Computed values

With DFT (PBEsol), we obtain for the Sn_Sb defect (next to 1 Ga and 3 In) in AsGaIn2Sb2 in P3m1, No. 156 (1 in 8) a ΔE_sub of 0.54 eV.
Calculations on the (11-20) CdHg2S3 surface in P3m1, No. 156 (6.2 Å film) with DFT (PBEsol) yield a surface energy per unit area of 0.33 J m⁻².